Computed values

According to transition-state theory on r2SCAN+rVV10 (no better than guessing on published processes), the initial uptake of GeH4 with no inhibitor on bare buckled-dimer Ge(100)-p(2×2) vs a-SiO2 (4.1 OH/nm²) (precursor at 10 Pa) (remark: this method missed its lab check on sticking probabilities; first steps on ideal surfaces, not a film's selectivity; one patch of a glass that a learned potential made; the reference surface relaxed to a lower form; the slab has a lower form; this approach missed its lab check on selectivity; uptake on bare Ge may be too low) has a log10 R_uptake(bare Ge) − log10 R_uptake(SiO2) at 400 °C of 9.2.